Crystal; Case; Functional; Remark; Result
2H-WSe₂; Se-site N, 2H polytype, at the measured lattice, charge -1, atom: W with 1 N at 2.02 Å and 5 Se at 2.54 to 2.55 Å, 2.0 Å from the defect; PBEsol ΔSCF on r2SCAN geometries; such values missed their lab check, which had only other elements; core-level W 4f binding-energy shift (relative to the perfect crystal) -0.28 eV
a-HfO₂ on monolayer WSe₂; "W atom (bonded to 5 Se at 2.49 to 2.53 Å and 2 W at 3.09 to 3.11 Å; 2.5 Å from the defect's centre; 3.1 Å into the monolayer WSe2 from the interface) at a Se vacancy (charge 0; 1.6 Å into the monolayer WSe2 from the interface) in a stack"; HSE06 ΔSCF on HSE06+D3(BJ) geometries; "atoms' shifts narrowly missed their lab check; one small model of the interface"; core-level W 4f binding-energy shift (relative to the mean line inside the monolayer WSe2 without the defect) 0.10 eV